Calculated properties

Ag on ZnSe(001) was studied in r2SCAN with HSE06 band edges (remark: this method failed a lab check: a barrier's change between two contacts on one III–V crystal; this method failed a lab check: a barrier's change between two nitrides or other such compounds on Si or Ge), where its n-type Schottky barrier height equals 1.31 eV and its p-type Schottky barrier height equals 0.98 eV. As measured, Ag on ZnSe has a Schottky barrier for electrons of 1.21 eV (300 K, n-type; average where reported values spread). Within r²SCAN, Si→In substitution at the Sc<sub>3</sub>Si<sub>5</sub>(11-20)/Si(001) junction interface (1.12×10¹⁴ cm⁻²) (remark: the reference site may not be converged; an idealized interface; this method failed its lab check) is found to have an energy of segregation from the silicon interior to the interface of -0.98 eV, an E<sub>seg</sub> (relative to bulk Sc<sub>3</sub>Si<sub>5</sub>) of 0.13 eV and a relative solute energy in bulk Sc<sub>3</sub>Si<sub>5</sub> (solute in bulk Si taken as zero) of -1.11 eV. amorphous Nb0.6Sc0.4O2.1 on GaN was studied in dielectric-dependent PBE0 (remark: a learned potential made the glass), where its theoretical E<sub>g</sub> (insulator) equals 5.299 eV. a Ga(001) [Cmce] contact on HfZrO<sub>4</sub>(001) [P-1] [baddeleyite (001)] was studied in r2SCAN+rVV10 with HSE06 band edges (remark: this method failed a lab check: a barrier's change between two metals on one substrate), where its n-type Schottky barrier height equals 0.98 eV and its p-type Schottky barrier height equals 4.39 eV. Within r²SCAN, In3Ca on amorphous Al2O3 (remark: a learned potential made the glass; this method failed a lab check: effective work function on HfO₂) is found to have a gate electrode EWF of 3.446 eV. ThP(100) [Fm-3m] on top of Cu<sub>2</sub>WS<sub>4</sub>(001) [I-42m] was studied in r2SCAN+rVV10 (remark: this method failed a lab check: work of separation), where its ideal work of separation equals 0.67 J/m². the 1L-WSi<sub>2</sub>N<sub>4</sub>/V(110) interface was studied in r2SCAN+rVV10 with HSE06 band edges (remark: this method failed a lab check: a barrier's change between two contacts, against spectra), where its n-type Schottky barrier height equals 0.47 eV and its p-type Schottky barrier height equals 2.224 eV. Immm CsO(011) on F-43m SiC(110) was studied in r2SCAN+rVV10 with HSE06 band edges, where its VBO (CsO relative to SiC) equals 1.12 eV and its CBO (CsO relative to SiC) equals 2.13 eV.